δ-AuSn in P63/mmc by DFT-HSE06 => bulk modulus B<sub>0</sub> 82 GPa
Ge<sub>2</sub>SrTe<sub>3</sub> in P-3m1 by HSE12 => bulk modulus B<sub>0</sub> 46 GPa
CdS<sub>5</sub>Sr<sub>4</sub> in I4/mmm by DFT-r2SCAN => bulk modulus B<sub>0</sub> 55 GPa
AgAu<sub>2</sub>FrK<sub>2</sub>P<sub>2</sub> in C2/m by PET-MAD-S 1.6+D3(BJ) (machine-learned potential) => bulk modulus B<sub>0</sub> 29 GPa